AlKSe2 in C2, #5 | r²SCAN | conduction-band effective mass 0.32 m_e